With DFT-PBE, we obtain for TaVO5 [#107] an energy of formation of -2.4 eV per atom.
Calculations on TaMoO4 [Cmmm] with DFT-PBE (remark: doubtful: it includes the strain energy of another functional's geometry) yield an energy of formation of -2.2 eV per atom.
Calculations on Cs2Se [#194] with PET-OMAD-S (machine-learned potential) yield an energy of formation of -1.1 eV per atom.
Calculations on AlScO3 [#12] with DFT-r2SCAN (remark: doubtful: it includes the strain energy of another functional's geometry) yield an energy of formation of -3.6 eV per atom.
With DFT-PBE, we obtain for Li2LaSn [#225] an energy of formation of -0.5 eV per atom.
With DFT-PBE, we obtain for InGa3N2AsP [#8] an energy of formation of -0.1 eV per atom.
With PET-MAD-S 1.6 (machine-learned potential), we obtain for AgCd2AlS4 [#31] an energy of formation of -0.9 eV per atom.
Calculations on zinc-blende ZnS [#216] with DFT-PBE yield an energy of formation of -0.8 eV per atom. As measured, it has a formation enthalpy of -203 kJ/mol (zinc blende, 298 K).
Calculations on zinc-blende AlAs [#216] with MACE-MPA-0 (machine-learned potential) yield an energy of formation of -0.5 eV per atom. Experimentally, it has a formation enthalpy of -116.3 kJ/mol (298.15 K).
Calculations on LaYGa2O6 [#123] with MACE-MPA-0 (machine-learned potential) yield an energy of formation of -2.7 eV per atom.
With DFT-PBE, we obtain for HfTaSe4 [#10] (remark: doubtful: it includes the strain energy of another functional's geometry) an energy of formation of -1.0 eV per atom.
With PET-MAD-S 1.6 (machine-learned potential), we obtain for Y3ScIn4Al4N12 [#156] an energy of formation of -1.0 eV per atom.
With PBE+D3(BJ), we obtain for BiSb3Se3Te3 [#160] an energy of formation of -0.2 eV per atom.
Calculations on rock-salt VC [Fm-3m] with DFT (LDA) yield an energy of formation of -0.5 eV per atom. As measured, it has a formation enthalpy of -0.5281 eV/atom (NaCl type).
With DFT-r2SCAN, we obtain for LaScO3 [#156] an energy of formation of -3.6 eV per atom.
Calculations on MgY2NiLi [#65] with PET-OMat-S (machine-learned potential) yield an energy of formation of -0.2 eV per atom.
With DFT-PBEsol, we obtain for Co3Ni [#187] an energy of formation of 0.0 eV per atom.
Calculations on GeSc4Te7 [P-3m1] with PET-MAD-S 1.6 (machine-learned potential) (remark: doubtful: it includes the strain energy of another functional's geometry) yield an energy of formation of -1.2 eV per atom.
With SCAN, we obtain for Fe3NiB4 [Pmn21] (remark: doubtful: it includes the strain energy of another functional's geometry) an energy of formation of -0.2 eV per atom.
With WC, we obtain for WMo3Ni4 [P-6m2] (remark: doubtful: it includes the strain energy of another functional's geometry) an energy of formation of 0.1 eV per atom.
With PET-OMat-S (machine-learned potential), we obtain for In2GaAlSb4 [P3m1] an energy of formation of -0.1 eV per atom.
Calculations on Cd2ZnO3 [#44] with r2SCAN+rVV10 yield an energy of formation of -1.3 eV per atom.
With PW91, we obtain for LaAg2 [#191] an energy of formation of -0.3 eV per atom.
With MACE-MPA-0 (machine-learned potential), we obtain for ordered Mg0.5Hg0.5O [#156] an energy of formation of -1.5 eV per atom.